## clean (0001) surface of ruthenium, surface Ru atom (bonded to H and 9 Ru; level with the adsorbate-free surface's top heavy atom) beside intact adsorbed Hf(NEtMe)4, coverage 0.63 × 10¹⁴ cm⁻²
r2SCAN+rVV10 results
internuclear distance of the ruthenium-hydrogen bond: 2.07 Å
smallest bond length d(Ru–Ru): 2.55 Å
longest Ru–Ru bond length: 2.75 Å